Calculated properties

[PET-OMAD-S (machine-learned potential)] cubic NbIrCuAl in P-43m, No. 215: cell volume per atom = 14 A^3/atom